Calculated properties

compound	space group	system	method	calculated direct gap E_g,dir [eV]
NaNbN2	R-3m	-	DFT-PBEsol	1.301
Mg₂BiSb₃O₁₂	Cmm2, No. 35	-	HSE06@PBE	2.274
HfSnS₄	P3̄m1, No. 164	at p = 2 GPa	PBE0	3.203
ordered NaTa₀.₅Nb₀.₅O₃	Pm, No. 6	-	PBE0@PBE	4.893